DFT results

Q: What does PBEsol give for trigonal Hf₈PdC₄Br₈ in P3m1, trigonal?
A: The magnetization M is 0.0 μB per atom.

Q: What does r2SCAN give for monoclinic TiGaLaBaO₆ in P2₁/m, monoclinic?
A: The magnetization M is 0.0 μB per atom.

Q: What does r2SCAN+rVV10 give for ilmenite-type ZnGeO₃?
A: The magnetization M is 0.0 μB per atom.

Task: estimate the optB86b-vdW result for GaOF in Pmmn.
Answer: magnetization M 0.0 μB per atom

Q: What does r2SCAN give for orthorhombic Pt₅Cu₂Si (platinum copper silicide) in Pbam, orthorhombic?
A: The magnetization M is 0.0 μB per atom.

Q: What does r2SCAN give for tetragonal NaInSe₂ (sodium indium selenide) in I-42d, tetragonal?
A: The magnetization M is 0.0 μB per atom.

Q: What does r2SCAN give for triclinic Si₅As₆O₂₅ in P1, triclinic?
A: The magnetization M is 0.0 μB per atom.

Q: What does r2SCAN give for K2Cu2Pt3S8 in C2/m?
A: The magnetization M is 0.0 μB per atom.